Simulation summary

the reaction MoO2F2* → MoO2F* + F* on Mo(110) precovered with 10.7 NH per nm², 1.12 nm² cell by harmonic transition-state theory on r²SCAN+rVV10//rev-vdW-DF2 (remark: the same calculation in rev-vdW-DF2 missed its lab check on clean surfaces' barriers; the layer rearranges into a higher form than its reference, and a lower one may exist; the barrier may be too high, as the path starts above the reactants' lowest state; may be too fast, as any rise to the separated fragments isn't counted) → log₁₀ of the forward rate constant k_f (s⁻¹) at 200 °C 2.7, log₁₀ of the forward rate constant k_f (s⁻¹) at 300 °C 4.5, log₁₀ of the forward rate constant k_f (s⁻¹) at 400 °C 5.8
breakup of surface-bound SiI2CH3 into an adsorbed SiICH3 fragment and one iodine adatom on the scandium/silicon-terminated (010) face of ScSi (c the shortest axis, b the longest) by harmonic transition-state theory on RPBE//rev-vdW-DF2 (remark: further bonds break past the saddle) → log₁₀ of the forward rate constant k_f (s⁻¹) at 200 °C 6.8, log₁₀ of the forward rate constant k_f (s⁻¹) at 300 °C 8.0, log₁₀ of the forward rate constant k_f (s⁻¹) at 400 °C 8.9
reaction Al(Me-amd)Cl2* → Al(Me-amd)Cl* + Cl* on Al/Cu-terminated η2-CuAl(001) (axes b < c < a), Me-amd: N,N'-dimethylacetamidinate by harmonic transition-state theory on r²SCAN+rVV10//rev-vdW-DF2 (remark: the same calculation in rev-vdW-DF2 missed its lab check on barriers) → log₁₀ of the forward rate constant k_f (s⁻¹) at 200 °C 7.7, log₁₀ of the forward rate constant k_f (s⁻¹) at 300 °C 8.5, log₁₀ of the forward rate constant k_f (s⁻¹) at 400 °C 9.1, log10 k_b (s⁻¹ per site, unit coverages) at 300 °C 4.7, log10 of the reactive sticking coefficient at 300 °C 0.0
C2H4* → CH2CH* + H* on D0₂₃-ZrAl3(110), Al-terminated by harmonic transition-state theory on r²SCAN+rVV10//rev-vdW-DF2 (remark: the same calculation in rev-vdW-DF2 missed its lab check on barriers) → log₁₀ of the forward rate constant k_f (s⁻¹) at 200 °C 1.0, log₁₀ of the forward rate constant k_f (s⁻¹) at 300 °C 3.1, log₁₀ of the forward rate constant k_f (s⁻¹) at 400 °C 4.6, log10 k_b (s⁻¹ per site, unit coverages) at 300 °C 3.8, log10 of the reactive sticking coefficient at 300 °C -4.4
dissociation of adsorbed Si3H8 into adsorbed SiH3SiH2SiH2 and H on Br-covered, Si-terminated tetragonal WSi2(112) (6.4 Br nm⁻²), 1.24 nm² of surface per periodic cell by harmonic transition-state theory on rev-vdW-DF2 (remark: this method missed its lab check on clean surfaces' barriers; the surface itself rearranges; the layer has a lower arrangement that the search missed; the layer rearranges into a higher form than its reference, and a lower one may exist; the saddle is mainly another motion than the bond's breaking) → log₁₀ of the forward rate constant k_f (s⁻¹) at 200 °C 0.0, log₁₀ of the forward rate constant k_f (s⁻¹) at 300 °C 2.0, log₁₀ of the forward rate constant k_f (s⁻¹) at 400 °C 3.4
cyclo[C(CH2CH3)(O)CHCCHCH]_ad + O_ad → cyclo[C(CH2CH3)(O)CHCCCH]_ad + OH_ad on the (100) surface of Ir by harmonic transition-state theory on r²SCAN+rVV10//rev-vdW-DF2 (remark: the same calculation in rev-vdW-DF2 missed its lab check on barriers) → log10 k_fwd (s⁻¹ per site, unit coverages) at 200 °C 1.1, log10 k_fwd (s⁻¹ per site, unit coverages) at 300 °C 3.2, log10 k_fwd (s⁻¹ per site, unit coverages) at 400 °C 4.7, log10 k_b (s⁻¹ per site, unit coverages) at 300 °C 1.9
CC(O)O* → CO2* + C* on Rh(100) by harmonic transition-state theory on r²SCAN+rVV10//rev-vdW-DF2 (remark: the same calculation in rev-vdW-DF2 missed its lab check on barriers) → log₁₀ of the forward rate constant k_f (s⁻¹) at 200 °C 10.0, log₁₀ of the forward rate constant k_f (s⁻¹) at 300 °C 10.7, log₁₀ of the forward rate constant k_f (s⁻¹) at 400 °C 11.1, log10 k_b (s⁻¹ per site, unit coverages) at 300 °C 0.3
reaction SiH3Cl* → SiH3* + Cl* on Si-terminated CoSi2(111) precovered with 0.7 iPr-dad per nm², 1.49 nm² cell, iPr-dad: 1,4-diisopropyl-1,4-diazabutadiene by harmonic transition-state theory on rev-vdW-DF2 (remark: this method missed its lab check on clean surfaces' barriers) → log₁₀ of the forward rate constant k_f (s⁻¹) at 200 °C 3.3, log₁₀ of the forward rate constant k_f (s⁻¹) at 300 °C 4.7, log₁₀ of the forward rate constant k_f (s⁻¹) at 400 °C 5.7, log10 k_b (s⁻¹ per site, unit coverages) at 300 °C -2.0, log10 γ (reaction probability per gas-phase collision with the surface, no blocking by the layer, 300 °C) -7.2
NH3 + Cl → NH2 + HCl reaction with all species adsorbed on Si/Ti-terminated Ti5Si3(0001) by harmonic transition-state theory on optB88-vdW//rev-vdW-DF2 (remark: the same calculation in rev-vdW-DF2 missed its lab check on barriers; the program warned about an electronic state) → log10 k_fwd (s⁻¹ per site, unit coverages) at 200 °C -9.9, log10 k_fwd (s⁻¹ per site, unit coverages) at 300 °C -5.8, log10 k_fwd (s⁻¹ per site, unit coverages) at 400 °C -2.9, log10 k_b (s⁻¹ per site, unit coverages) at 300 °C 9.7
reaction Ru(C2H5)Cp(CO)2* + O* → Ru(C2H5)Cp(CO)* + CO2* on Ru(0001) precovered with 7.5 O per nm², 1.59 nm² of surface per periodic cell by harmonic transition-state theory on rev-vdW-DF2 (remark: this method missed its lab check on clean surfaces' barriers; an adsorbed state may be short-lived; the barrier may be far too high, as the path may not begin at the reactant's lowest pose; the barrier may be too low, as DFT didn't follow the whole path; may be too fast, as any rise to the separated fragments isn't counted) → log10 k_fwd (s⁻¹ per site, unit coverages) at 200 °C -8.1, log10 k_fwd (s⁻¹ per site, unit coverages) at 300 °C -4.4, log10 k_fwd (s⁻¹ per site, unit coverages) at 400 °C -1.8
surface step AlH(CH3)2Cl* + NiCl* → Al(CH3)2Cl* + NiHCl* on the aluminum-terminated (10-11) face of Ni2Al3 by harmonic transition-state theory on rev-vdW-DF2 (remark: this method missed its lab check on barriers; no saddle was found on the path) → log10 k_fwd (s⁻¹ per site, unit coverages) at 200 °C 9.2, log10 k_fwd (s⁻¹ per site, unit coverages) at 300 °C 9.9, log10 k_fwd (s⁻¹ per site, unit coverages) at 400 °C 10.4, log10 k_b (s⁻¹ per site, unit coverages) at 300 °C 10.7
reaction CH3NH2* → CH3* + NH2* on Al/Cu-terminated θ-CuAl2(101) by harmonic transition-state theory on RPBE//rev-vdW-DF2 → log₁₀ of the forward rate constant k_f (s⁻¹) at 200 °C -5.7, log₁₀ of the forward rate constant k_f (s⁻¹) at 300 °C -2.5, log₁₀ of the forward rate constant k_f (s⁻¹) at 400 °C -0.2, log10 k_b (s⁻¹ per site, unit coverages) at 300 °C -9.0, log10 of the reactive sticking coefficient at 300 °C -14.6
ligand elimination from Al(CH3CH(CH2)CH3)3* to Al(CH3CH(CH2)CH3)2* + CH3CH(CH2)CH3* on the CH2CHCH2-covered (1.8 per nm²) Al/Ni-terminated (110) face of NiAl, 1.64 nm² of surface per periodic cell by harmonic transition-state theory on rev-vdW-DF2 (remark: this method missed its lab check on clean surfaces' barriers; the barrier may be too high, as the path starts above the reactants' lowest state; the saddle has no imaginary mode on a rigid slab; the layer rearranges into a higher form than its reference, and a lower one may exist; may be too fast, as any rise to the separated fragments isn't counted) → log₁₀ of the forward rate constant k_f (s⁻¹) at 200 °C 6.3, log₁₀ of the forward rate constant k_f (s⁻¹) at 300 °C 7.3, log₁₀ of the forward rate constant k_f (s⁻¹) at 400 °C 7.9
the reaction Al(Me-amd)* → Al* + Me-amd* on Co(0001), Me-amd: N,N'-dimethylacetamidinate by harmonic transition-state theory on RPBE//rev-vdW-DF2 → log₁₀ of the forward rate constant k_f (s⁻¹) at 200 °C -10.0, log₁₀ of the forward rate constant k_f (s⁻¹) at 300 °C -6.4, log₁₀ of the forward rate constant k_f (s⁻¹) at 400 °C -3.9, log10 k_b (s⁻¹ per site, unit coverages) at 300 °C 11.0
the reaction CHOH* → CH* + OH* on Si/Ti-terminated C54-TiSi2(131) (axes a < b < c) by harmonic transition-state theory on RPBE//rev-vdW-DF2 → log₁₀ of the forward rate constant k_f (s⁻¹) at 200 °C 11.6, log₁₀ of the forward rate constant k_f (s⁻¹) at 300 °C 11.9, log₁₀ of the forward rate constant k_f (s⁻¹) at 400 °C 12.1, log10 k_b (s⁻¹ per site, unit coverages) at 300 °C -4.9
Ni(CH2CHCH2)2* → Ni(CH2CHCH2)* + CH2CHCH2* on Ni-precovered, Si-terminated NiSi2(111) (15.6 Ni/nm²), 1.15 nm² of surface per periodic cell by harmonic transition-state theory on rev-vdW-DF2 (remark: this method missed its lab check on clean surfaces' barriers; an adsorbed state may be short-lived; an earlier saddle may be higher) → log₁₀ of the forward rate constant k_f (s⁻¹) at 200 °C 12.8, log₁₀ of the forward rate constant k_f (s⁻¹) at 300 °C 12.9, log₁₀ of the forward rate constant k_f (s⁻¹) at 400 °C 12.9